crystal	system	method	remark	result
gas-phase dissociative ionization e⁻ + W(iPr)Cl5 → W(iPr)Cl4 + Cl⁺ + 2 e⁻	-	r2SCAN-D4//ωB97X-D3(BJ)	not checked against measurements	thermochemical threshold energy at 0 K 15.19 eV
the gas-phase dissociative electron attachment e⁻ + GaH(OH2) → GaH⁻ + H2O	-	r2SCAN-D4//ωB97X-D3(BJ)	not checked against measurements	thermochemical threshold energy at 0 K 0.00 eV
an isolated pair of neutral Zr and Sb atoms	lowest electronic state found	scalar-relativistic r2SCAN	-	energy of the next electron configuration found above the lowest (2 Å apart) 0.15 eV; energy of the next electron configuration found above the lowest (2.2 Å apart) 0.28 eV; energy of the next electron configuration found above the lowest (2.4 Å apart) 0.17 eV
K adatom on substrate-free graphene with a nanopore of four missing atoms (one C and its three nearest neighbours)	initial adsorption site, periodic layer of 68 atoms per supercell	r2SCAN+rVV10	-	work function (on the atom's side) 3.88 eV
β-ZrF4 (100) facet	top Zr atom (originally bonded to 6 F) carrying 1 NH2 (the surface has 1 F fewer), in-plane supercell area: 1.54 nm2	r2SCAN+rVV10	-	Bader charge of the Zr atom 2.84 e; total Bader charge of the ligands -0.56 e; outward displacement of the Zr atom 0.01 Å; length of the Zr atom's shortest bond to the surface 2.02 Å; number of the Zr atom's remaining bonds to the surface 4
lanthanum interstitial in methylated silica glass (SiCOH) with two methyls per three silicon atoms	charge state 0, averaged over the lowest-energy site in each cell	HSE06 on r2SCAN geometries	not checked against measurements; the glass is a bond-switching model	solution energy (against a free La atom) -2.65 eV
one additional N atom incorporated in an amorphous Ru50Ta50 matrix	avg. over cells, w/o tunneling	RPBE + harmonic transition-state theory on rescaled r2SCAN geometries and vibrations	not checked against measurements; for H in metallic glasses such barriers are mostly above the measured ones; a learned potential made the glass; may be off by several orders of magnitude	log10 of the diffusivity in m²/s (25 °C) -34.3; log10 of the diffusivity in m²/s (100 °C) -28.7; log10 of the diffusivity in m²/s (400 °C) -18.8
polar dissociation of an isolated Co(OH)2 molecule to Co(OH)⁺ and OH⁻ by electron impact	-	CCSD(T)//ωB97X-D3(BJ)	not checked against measurements	thermochemical threshold energy at 0 K 10.67 eV
hydroxylated (-111) face of monoclinic-phase HfO2 with singly coordinated OH at 2.3 nm⁻² and bridging OH at 2.3 nm⁻²	gain peak (mostly the antisymmetric deformation of CH3 bonded to Si) in the infrared difference spectrum (after less before, reacting groups only, field normal to the surface, 20 cm-1 line width) of the step O-H* + SiMe3(NMe2) → O-SiMe3* + HNMe2, slab model with a cell area of 1.3 nm²	r2SCAN+rVV10	such values missed their lab check in r2SCAN+rVV10; the product may have lower forms	harmonic wavenumber 1455 cm-1
the CsCl-type RhAl(110) / 14.3 O atoms per nm² / CsCl-type RhAl(110) junction	listed from the bottom up, close-packed rows parallel	r²SCAN	an idealized interface	mean Bader charge of the interlayer's O atoms -1.65 e; shortest O-Al distance 1.76 Å; shortest O-Rh distance 2.21 Å
clean surface of InGaZnO4 in the amorphous phase	C atom (in C2H5O; bonded to 2 H, O and C) of reacted Si(OEt)4 (split into C6H15O3Si (on O and Zn) and C2H5O (on Zn)), coverage 0.86 × 10¹⁴ cm⁻²	r2SCAN on r2SCAN+rVV10 geometries	one small patch, and a learned potential made the glass; other products may be lower	Bader charge of C (ground state) 0.64 e; Bader charge of C (with the core hole, counting its charge) -0.57 e; adsorbate's gain of Bader electrons with the core hole (which overstates the charge transfer) 0.17
bare Ru(0001) surface versus an amorphous Si3N4 surface with 4.3 NH2 per nm² and 4.3 NH per nm²	initial uptake of tetrakis(dimethylamido)titanium after the inhibitor acetic acid (100 Pa; a full layer wherever it stays), precursor pressure of 10 Pa	transition-state theory on r2SCAN+rVV10 (no better than guessing on published processes)	this method missed its lab check on sticking probabilities; first steps on ideal surfaces, not a film's selectivity; one patch of a glass that a learned potential made; the slab has a lower form; this approach missed its lab check on selectivity; uptake on Ru(0001) is rough	log10 of the uptake rate on Ru(0001) over that on Si3N4 (150 °C) -33.4; log10 of the uptake rate on Ru(0001) over that on Si3N4 (250 °C) -27.4; log10 of the uptake rate on Ru(0001) over that on Si3N4 (350 °C) -23.4
ZnF2 (110)	reaction ZnCl* + F* → Zn vacancy + ZnFCl(g) at a top Zn atom (originally bonded to 5 F), in-plane supercell area: 1.65 nm2	ωB97M-V//r2SCAN+rVV10	not checked against measurements	desorption energy of the etch product 3.45 eV
zinc-blende SiC (3C, F-43m) with 3.12% Bi substitution on the Si sublattice (1.5×10²¹ dopants/cm³)	periodically repeated neutral dopants, lattice constants fixed at the undoped r2SCAN values, no SOC	TASK on r2SCAN geometries	the same calculation in HSE06 missed its lab check	optical effective mass (undoped host with as many electrons in rigid bands) 0.348 m_e; unscreened plasma energy (undoped host with as many electrons in rigid bands) 2.45 eV
Cu3Au-type Ir3Ta	orientation-averaged, single crystal, diffuse surface scattering (p = 0)	r2SCAN+SOC + a Boltzmann size-effect model	not checked against measurements; its bulk resistivity comes from a calculation that missed its lab check	thin-film resistivity at 295 K (5 nm thick) 22.6 μΩ cm; thin-film resistivity at 295 K (10 nm thick) 16.4 μΩ cm; thin-film resistivity at 295 K (20 nm thick) 12.9 μΩ cm; thin-film resistivity at 295 K (50 nm thick) 10.7 μΩ cm
the reaction CH3C* → CH2C* + H* on Si-terminated TiSi(210) (axes b < c < a)	-	rev-vdW-DF2	-	C-H distance in the transition state (breaking bond) 1.81 Å; magnitude of the transition state's imaginary frequency (rigid slab) 802 cm-1; net Bader charge on the adsorbate in the transition state -1.59 e; zero-point correction to the forward barrier -0.14 eV
Si4O5N2 on Si(001)	Si dangling bond (backed by three Si, a model of the Pb1 centre) near the interface, 1.0 Å into the Si from interface 2, total charge 0, reaction: Si-H + H′2 → Si-H′ + HH′	r2SCAN+rVV10 + transition-state theory with a kT/h prefactor	one path at one site in one model; an end point may not be fully relaxed; the same calculation in HSE06 missed its lab check	log10 of the zero-point-corrected forward rate per second (at 125 °C) -26.2; log10 of the zero-point-corrected forward rate per second (at 400 °C) -10.0; log10 of the zero-point-corrected reverse rate per second (at 125 °C) -26.2; log10 of the zero-point-corrected reverse rate per second (at 400 °C) -10.0
amorphous SiO2 slab bearing 4.1 surface Si-CH3 groups per nm²	reaction BuSH → SBu* + H* (by S-H scission, opening one of the surface's Si-O bonds; BuSH = butanethiol), 1.45 nm² supercell, gas pressure 10 Pa	transition-state theory on HSE06-D3(BJ)//r2SCAN+rVV10	r2SCAN+rVV10 missed its lab check on sticking probabilities; may include the release of crowding strain; one patch of a glass that a learned potential made; the product can fall back, so it assumes a further step that takes 1 s; the slab may have a lower form	log10 of the net rate per site in s⁻¹, ignoring competing reactions (150 °C) -11.4; log10 of the net rate per site in s⁻¹, ignoring competing reactions (250 °C) -11.9; log10 of the net rate per site in s⁻¹, ignoring competing reactions (350 °C) -12.3; log10 of the net rate per site in s⁻¹, ignoring competing reactions (450 °C) -12.5
t-HfO2:Al (P42/nmc) with 12.5% Al on the cation sublattice and 3.12% charge-compensating V_O on the O sublattice	polar-phase (001) in-plane lattice, ε_∥ = 0%, this phase in its lowest-energy epitaxial orientation, single quasirandom Hf28Al4O62 supercell	r2SCAN+rVV10	not checked against measurements; the tetragonal cell is distorted, and is tetragonal only on average	shortest edge of the pseudocubic cell 4.973 Å; middle edge of the pseudocubic cell 5.022 Å; longest edge of the pseudocubic cell 5.248 Å
substitutional Ta at a lattice site 4.6 Å below the stepped Ir(211) surface	-	r2SCAN+rVV10 on rescaled rev-vdW-DF2 geometries	the same calculation in rev-vdW-DF2 missed its lab check on pure metals	substitution energy (Ta taken from solid Ta, Ir returned to solid Ir) -2.13 eV
*Mo(H2O)N → *MoN + *H2O on β-Mo2N(001) (Mo/N-terminated)	-	optB88-vdW//rev-vdW-DF2	the same calculation in rev-vdW-DF2 missed its lab check	activation barrier from the adsorbed reactant 0.55 eV
amorphous In-Ga-Zn oxide (In:Ga:Zn = 1:3:6)	O atom (bonded to 2 Ga and 1 Zn; to 2 Ga and 2 Zn without the defect; 2.81 Å from the defect) at an O vacancy holding two H (charge +2; as one H on metal and a hydroxyl; the missing O was bonded to 1 In, 1 Ga and 1 Zn; nearest metals Ga at 2.1 Å, Zn at 2.5 Å, In at 2.7 Å, Zn at 3.3 Å and Ga at 3.5 Å)	HSE06 on r2SCAN geometries	such values missed their lab check; a learned potential made the glass	quadrupole coupling C_Q of ¹⁷O 3.78 MHz
pristine Mo(110) surface	reaction NMe2* → NMe* + CH3* (ligand's decomposition on a metal; following HNMe2 → NMe2* + H), 1.12 nm² simulation cell	RPBE//r2SCAN+rVV10	not checked against measurements	reaction energy -1.25 eV; reaction energy (to the product, at the best site found) -1.40 eV
bare TiN(100) surface	ordered monolayer of the thiol C11H24OS (R-SH → RS* + ½ H2, R = 11-hydroxyundecyl), 2-molecule cell, 3.2 molecules/nm²	optB88-vdW on rev-vdW-DF2 geometries	this kind of calculation missed its lab check; such changes were mostly too negative; noisy by about 0.05 eV	change in work function on coating 1.04 eV